Calculated properties

We ran optB88-vdW on LiIn₂BiSeS (Imm2) and found that its mixing energy relative to LiIn₂BiSe₂ and LiIn₂BiS₂ in the I4̄m2 structure is 2.239 meV/atom.